With PET-MAD-S 1.6 (machine-learned potential), we obtain for the Bi_Hf defect in CHfNZr (P4/mmm, tetragonal) (1 out of 8) a substitutional energy of 6.7 eV. Calculations on the Te_Br defect in CdI2-type Br2Mg (-0.5% (0001) epitaxial strain, dopant fraction 1/18) with PBE+D3(BJ) yield a substitutional energy of 3.3 eV. Calculations on the Al_Si defect (site 1 of 2) in Ge3Si2Sn (Pmn21, orthorhombic) (1 out of 8) with r2SCAN yield a substitutional energy of 0.1 eV. Calculations on Sb substituting for S (next to 2 Cd and 2 Hg) in Cd3HgS2Se2 (Pmm2) (1 in 8) with PET-OMAD-S (machine-learned potential) yield a substitutional energy of 1.8 eV. Calculations on the Ta_Nb defect in NbPt2Si3 (Pmc21, orthorhombic) (1 out of 4) with r2SCAN yield a substitutional energy of 0.3 eV. With PW91, we obtain for the O_Cl defect (site 2 of 4) in BaCl2F2Mg (Cm, monoclinic) (1 out of 8) a substitutional energy of 2.0 eV. Calculations on O substituting for B (site 3 of 3) in hP12-WB2 (P63/mmc) (1 in 32) with r2SCAN yield a substitutional energy of 4.2 eV. Calculations on the Sn_Ge defect (site 2 of 9) in ordered Si0.75Ge2.25N4 (P1, triclinic) (1 out of 9) with RPBE (remark: doubtful: it includes the strain energy of another functional's geometry) yield a substitutional energy of 1.2 eV. Calculations on In substituting for Si (site 3 of 3) in HfSiC2 (P3m1) (1 in 9) with MS2 (remark: doubtful: it includes the strain energy of another functional's geometry) yield a substitutional energy of 2.5 eV. With MS2, we obtain for the Ir_Ru defect (next to 1 Ge, 6 Ru and 6 Si) in ordered RuGe0.25Si0.75 (R3, rhombohedral) (1 out of 16) (remark: doubtful: it includes the strain energy of another functional's geometry) a substitutional energy of 0.4 eV. With r2SCAN+SOC, we obtain for Mg substituting for Cu in CuCd2GaS4 (I-42m) (1 in 5) (remark: doubtful: it includes the strain energy of another functional's geometry) a substitutional energy of -1.0 eV. Calculations on the S_Sb defect (next to 4 Al) in ordered Ga0.2Al0.8Sb (Cm, monoclinic) (1 out of 15) with PBEsol yield a substitutional energy of -0.2 eV.